First-principles data

According to r2SCAN+rVV10, WMo4S8Se2 [Cm] has an a of 5.543 Å, a lattice parameter b of 3.200 Å and a cell length c of 31.42 Å.
At the DFT-r2SCAN level, the (110) surface of RuIr4 [I4/m] (4.3 Å film) shows a surface energy of 3.52 J/m^2.
At the r2SCAN+SOC level, neutral interstitial In in Zr4InN3 [P6_3/mmc] (supercell of 48 atoms) shows a density of states within about 0.4 eV of the Fermi energy of 0.314 states/eV per atom.
At the DFT-r2SCAN level, a neutral Ni-on-Zr antisite (11-fold site) in Zr2TiPd2Ni2As4 [P1] (supercell of 33 atoms) shows a mean radial shift ⟨Δr⟩ of the defect's first neighbours (negative if inward) of -0.032 Å and a displacement d_max of the most displaced host atom of 0.141 Å.
At the r2SCAN+D3(BJ)-ATM level, Mg3YZn3 [P6_3/m] shows a density of states within about 0.4 eV of the Fermi energy of 0.356 states/eV per atom.
At the DFT-r2SCAN level, Au substituting for Mn in MnGa2O4 [I-4] (1 in 5) shows a cell length c of 8.086 Å, a mean dopant-site bond length (CN = 4) of 2.437 Å and a relative change in volume per atom of -0.356 %.
At the r2SCAN+SOC level, LaCuZnGa2 [I-4m2] shows a formation energy of -0.54 eV/atom.
At the WC level, the CaRu2As2(100) surface [I4/mmm] (film 6.2 angstroms in thickness) shows an electron work function of 4.21 eV.
According to mBEEF, the (11-20) surface of CdSnS2 [P63mc] (10.2 Å film) (remark: doubtful: it includes the strain energy of another functional's geometry) has a surface energy of 0.13 J/m^2.
At the DFT-PBEsol level, the SrCuSF(100) surface [P4/nmm] (film 5.8 angstroms in thickness) shows an E_vac − E_CBM of 2.66 eV.
At the DFT-r2SCAN level, Li12TaBi3O16 [R3m] shows a mean atomic volume of 10.0 A^3/atom.
At the r2SCAN+rVV10 level, the neutral O vacancy (next to 1 Fe) in Ba3ScFe2O9 [P-3m1] (supercell of 30 atoms) shows a density of states within about 0.4 eV of the Fermi energy of 0.056 states/eV per atom, a spin polarization near the Fermi level of 79.03 %, a cell spin magnetic moment of 16 μB and a maximum local spin moment of 3.634 μB.
According to DFT-HSE06, a neutral N-on-P antisite (site 1 of 3) in Al3NP2 [P-4m2] (supercell of 48 atoms) has a theoretical largest eigenvalue gap in the neighborhood of the Fermi level of 1.036 eV and a theoretical highest occupied to lowest unoccupied eigenvalue gap of 1.036 eV.
At the DFT-PBEsol level, the U2Pt2In(100) surface [P4/mbm] (film 7.7 angstroms in thickness) (remark: not the ground state) shows a theoretical band gap of 0.00 eV. When bulk U2Pt2In (U3Si2 type, P4/mbm) is measured, the band gap is 0 eV (a metal, no gap).
According to vdW-DF3-opt1, the RbAuCdS2(001) surface [Pcca] (film 10.4 angstroms in thickness) has a VBM depth below vacuum of 3.93 eV.
At the DFT-PBEsol level, the YMnSiN(100) surface [P4/nmm] (film 7.2 angstroms in thickness) shows a net spin moment of 0.46 μB/atom.
At the DFT-PBEsol level, the YCuBC(100) surface [P4/nmm] (film 8.9 angstroms in thickness) shows an electron work function of 3.70 eV.
At the SOGGA level, the Sc4Au3In(11-20) surface [R-3m] (film 7.2 angstroms in thickness) shows a theoretical band gap of 0.00 eV.
According to DFT-r2SCAN, the Hf2Nb2CN3(110) surface [P2/m] (film 5.3 angstroms in thickness) has a surface energy of 2.05 J/m^2.
According to PET-MAD-S 1.6 (machine-learned potential), TiIrZn2 [F-43m] has a lowest zone-center optical phonon frequency (negative if imaginary) of 119.5 1/cm.
At the r2SCAN+rVV10 level, the (110) surface of full-Heusler HfNi2Sn [Fm-3m] (6.6 Å film) shows a theoretical band gap of 0.00 eV. As measured, bulk HfNi2Sn (Heusler, Fm-3m) has a band gap of 0 eV (a metal, no gap).
At the vdW-DF2 level, the In2GaAs2Sb(100) surface [I-4m2] (film 4.3 angstroms in thickness) (remark: doubtful: it includes the strain energy of another functional's geometry) shows a surface energy of 0.33 J/m^2.
According to DFT-HSE06, the AgCuF3(001) surface [Pnma] (film 11.0 angstroms in thickness) (remark: doubtful) has a VBM depth below vacuum of 7.53 eV.
According to DFT-HSE06, the La2PtSn2(010) surface [C2/m] (film 7.0 angstroms in thickness) has an electron work function of 3.51 eV.
According to DFT-PBEsol, Mg substituting for In (site 2 of 2) in ScIn2N3 [Cc] (1 in 12) (remark: doubtful) has a cell spin magnetic moment of 0.191 μB and a maximum local spin moment of 0.033 μB.
According to DFT-PBEsol, the (100) surface of Y2ZrP3 [I4/mmm] (5.8 Å film) has an electron work function of 3.80 eV.
At the M05 level, Rb2MnBr4 [I4/mmm] shows a theoretical largest eigenvalue gap in the neighborhood of the Fermi level of 5.670 eV, a theoretical highest occupied to lowest unoccupied eigenvalue gap of 5.670 eV and a maximum local spin moment of 4.551 μB.
According to DFT-HSE06, N substituting for O (site 2 of 6) in LaTiNbO6 [C2] (1 in 24) has an a of 11.22 Å, a lattice parameter b of 8.817 Å, a cell length c of 5.261 Å, a mean dopant-site bond length (CN = 2) of 2.030 Å and a relative change in volume per atom of 0.341 %.
According to vdW-DF3-opt1, the Ca5Pt2(001) surface [C2/c] (film 11.2 angstroms in thickness) (remark: doubtful: it includes the strain energy of another functional's geometry) has a surface energy of 0.85 J/m^2.
According to vdW-DF, Ca2LaCu4Ga2 [C2/m] has a density of states within about 0.4 eV of the Fermi energy of 0.594 states/eV per atom.
At the BEEF-vdW level, a neutral Al-on-As antisite (site 3 of 7) in Ga7AlAs7Sb [R3m] (48-atom cell, from the pure elements) (remark: doubtful: it includes the strain energy of another functional's geometry) shows an E_form of 3.28 eV.
At the MS2 level, substitutional Al on the Ga site in GaGeO3 [P-31m] (1 in every 6 substituted) (remark: doubtful: it includes the strain energy of another functional's geometry) shows a substitution energy of -3.18 eV.